Simulation summary

rhombohedral Cd$_2$Hg$_2$STe$_3$(11$\bar{2}$0) (R3m, No. 160), thickness t = 4.5 Å
functional: r2SCAN+SOC
remark: doubtful: it includes the strain energy of another functional's geometry
γ$_{surf}$: 0.15 J/m2

intermetallic ScPtAgIn, (110) slab, approximately 12 Å thick, with Li on the outermost Ag sites
functional: PBEsol
electronic DOS in a window of about ±0.2 eV centered on the Fermi energy: 0.557 states/eV per atom

rhombohedral CaCu$_3$Si$_3$GeO$_{12}$ (R$\bar{3}$, No. 148)
functional: PBEsol
calculated band gap E$_g$: 0.89 eV

FeCo3Ni2 (P3m1), (11-20) surface, 6.1 Å film
functional: PBEsol
γ$_{surf}$: 2.80 J/m2

Ca5MgGa2 (Fmmm), neutral Ga-on-Ca antisite (14-fold site), 32-atom cell
functional: MS-B86bl
electronic DOS in a window of about ±0.4 eV centered on the Fermi energy: 0.774 states/eV per atom

V4AgS8 (I-4m2), (001) surface, 4.8 Å film
functional: PBEsol
net magnetic moment μ: 0.38 μ_B/atom

triclinic intermetallic MoFe$_4$ (P$\bar{1}$, No. 2)
functional: PBEsol
bulk elastic modulus: 231 GPa

monoclinic yttrium zirconium oxide Y$_2$Zr$_2$O$_7$ (C2/m, No. 12)
functional: LDA
calculated maximum bandgap in the neighbourhood of the Fermi energy: 4.368 eV
calculated occupied-unoccupied gap: 4.368 eV

tetragonal LiSr$_4$TaNb$_2$O$_{12}$ (I4/mmm, No. 139)
functional: PBEsol
remark: doubtful: the cell and its end members may not have kept one structure
enthalpy of mixing ΔH$_{mix}$ from the Im$\bar{3}$m end members LiSr$_4$Ta$_3$O$_{12}$ and LiSr$_4$Nb$_3$O$_{12}$: -0.270 meV atom⁻¹

orthorhombic cobalt gallium boride Co$_5$GaB$_2$ (Immm, No. 71)
functional: HSE06
remark: doubtful: it relaxed to a cell whose proportions differ from the given one's by over 8%
mean atomic volume: 10.4 Å³ per atom

tetragonal intermetallic PdZn$_8$ (I4/mmm, No. 139), neutral V$_{\mathrm{Zn}}$ center (next to 2 Pd and 10 Zn), 27-atom cell, Zn-rich growth conditions
functional: HSE06
remark: doubtful: it includes the strain energy of another functional's geometry
formation energy E$_f$: 0.26 eV

trigonal intermetallic Pt$_3$Pd$_2$Cu(10$\bar{1}$0) (P$\bar{3}$m1, No. 164), thickness t = 7.1 Å
functional: LDA
calculated band gap E$_g$: 0.00 eV

UFe8Al4 (C2/m), neutral aluminum on the iron site (AlFe) (site 2 of 2), vs. pure elements, 26 atoms/cell
functional: MS0
remark: doubtful: it includes the strain energy of another functional's geometry
formation energy E$_f$: -1.64 eV

PtBiSb (P213), (001) surface, 6.6 Å film
functional: HSE06
remark: doubtful: it includes the strain energy of another functional's geometry
γ$_{surf}$: 0.66 J/m2

tetragonal intermetallic IrCu$_3$(100) (P4/nmm, No. 129), thickness t = 8.0 Å
functional: SG4
electronic DOS in a window of about ±0.2 eV centered on the Fermi energy: 0.635 states/eV per atom

monoclinic copper zirconium sulfide Cu$_2$ZrS$_3$ (C2/m, No. 12)
functional: r2SCAN
mean atomic volume: 18.8 Å³ per atom

cubic chromium manganese silicide CrMn$_2$Si (Fm$\bar{3}$m, No. 225), Cd$_{\mathrm{Mn}}$ center, 1/16 substitution
functional: PBEsol
substitution energy: 3.72 eV

trigonal RbMgSbBr$_6$ (P312, No. 149)
functional: PBEsol
remark: without LO-TO splitting
highest phonon wavenumber at q = 0 (without LO–TO splitting): 249 cm^-1

orthorhombic Ag$_5$Se$_2$S (Imm2, No. 44)
functional: PET-OMAD-S (machine-learned potential)
lowest optical-branch frequency at the BZ center (negative for an imaginary mode): 26.15 cm^-1

HfMoSi (Pnma), neutral Mo vacancy, 24-atom cell
functional: r2SCAN
electronic DOS in a window of about ±0.4 eV centered on the Fermi energy: 0.384 states/eV per atom

monoclinic Ti$_4$CrCN$_4$ (C2/m, No. 12), neutral V$_{\mathrm{Ti}}$ center (next to 2 C and 4 N), 30 atoms per supercell
functional: r2SCAN
remark: not the ground state
avg. 1NN radial relaxation around the defect (+ outward, − inward): 0.078 Å
largest displacement of a host atom: 0.116 Å

orthorhombic Cd$_3$STe$_2$(010) (Imm2, No. 44), thickness t = 13.3 Å
functional: SCAN
remark: doubtful: it includes the strain energy of another functional's geometry
γ$_{surf}$: 0.26 J/m2

intermetallic TiAu, (100) slab, ~14 Å thick
functional: r2SCAN
remark: doubtful
work function: 4.33 eV

rhombohedral cadmium zinc selenide Cd$_2$Zn$_3$Se$_5$(11$\bar{2}$0) (R3m, No. 160), thickness t = 6.1 Å
functional: r2SCAN+D3(BJ)-ATM
VBM depth below vacuum: 5.90 eV

rhodium cobalt selenide Rh$_2$CoSe$_6$, (100) slab, about 9 Å thick, orientation given in the ordered crystal's axes, with tellurium in place of the outermost selenium
functional: LDA
remark: doubtful: the average over energy may be far from the value at the Fermi level itself, and can even change the other way
electronic DOS in a window of about ±0.2 eV centered on the Fermi energy: 0.644 states/eV per atom

orthorhombic Rb$_2$Na$_2$Mg$_3$CdBi$_4$ (Fmm2, No. 42)
functional: r2SCAN
CBM effective mass: 0.06 m_0

trigonal KNaGe$_2$As$_2$ (P3m1, No. 156)
functional: HSE06
calculated band gap E$_g$: 0.97 eV

tetragonal intermetallic LaPb(001) (I4$_1$/amd, No. 141), thickness t = 22.1 Å
functional: HSE12
calculated band gap E$_g$: 0.00 eV

rhombohedral bismuth selenide Bi$_3$Se$_4$ (R$\bar{3}$m, No. 166)
functional: optB88-vdW
electronic DOS in a window of about ±0.4 eV centered on the Fermi energy: 0.386 states/eV per atom

Ga3AlAs2Sb2 (Pm), neutral Al-on-Sb antisite (next to 4 Ga), 32-atom cell
functional: SCAN+rVV10
calculated occupied-unoccupied gap: 0.000 eV

WMoGeSi3 (Cmcm), (010) surface, 7.9 Å film
functional: HSE06
work function: 4.55 eV

monoclinic GeSe (C2/m, No. 12)
functional: rev-vdW-DF2
calculated band gap E$_g$: 0.00 eV
experiment: GeSe (orthorhombic): band gap 1.2 eV (approximate value)